Task: estimate the PBEsol result for LaPdZnGe2 (I-4m2).
Answer: incompressibility 105 GPa